* wurtzite ZnO (No. 186), zinc-site rhodium (Rh(Zn)): DFT (r2SCAN) minimum Rh–O interatomic distance in charge state +3 1.87 Å, distance of the Rh atom from the lattice site, charge +3 0.30 Å, minimum Rh–O interatomic distance in charge state +2 1.93 Å, distance of the Rh atom from the lattice site, charge +2 0.32 Å, minimum Rh–O interatomic distance in charge state 0 2.13 Å, distance of the Rh atom from the lattice site, charge 0 0.04 Å
* HF-adsorbed fluorinated rutile TiO2(110) (rearranged, terminal + bridging F, 7.0 HF/nm²), 1.15 nm² cell: r²SCAN+rVV10 (remark: a rebuilt layer, which a real surface needn't reach; from a provisional projection; sensitive to the slab's thickness) mean back-bond ICOHP before the modification step for surface titanium that takes up 1 added F (only bonds to fluorine and oxygen that remain intact) -3.85 eV, post-modification mean ICOHP of intact back-bonds to F and O at surface Ti sites with 1 added F -4.52 eV
* Si0.5Ge0.5(100)-(2×1):Cl (1 Cl per dimer atom), reaction Cl* + Si2H6 → H* + SiH2(SiH3)Cl, 1.22 nm² cell, gas at 10 Pa: transition-state theory on optB88-vdW//r²SCAN+rVV10 (remark: r2SCAN+rVV10 missed its lab check on sticking probabilities; a lower path may exist; a lower, reacted state exists; one random arrangement of the alloy) Arrhenius activation energy of the reaction from the adsorbed state at 250 °C 1.33 eV, log10(k/s⁻¹) from the adsorbed state at 250 °C -1.7, log10 of the reverse rate constant in s⁻¹ at 250 °C 0.2, decadic logarithm of the reaction probability per incident molecule at 250 °C -14.4
* 4H-SiC (P63mc), O on C's site, 4H polytype, hexagonal (h) C site, charge +1, 1 unpaired electron, no free-carrier scattering, 1e20 defects/cm³, averaged over directions: HSE06 (partly with r²SCAN force constants) + T-matrix and Boltzmann transport (remark: the same calculation in r2SCAN missed its lab check on dopants that give free carriers; the defect's scattering is probably a little low; leaves out scattering by the defect's spin or reorientation; from a small supercell, whose images affect the defect strongly) relative decrease in lattice thermal conductivity κ_L at 300 K 54 %, increase in thermal resistivity at 300 K 2.5 m K/kW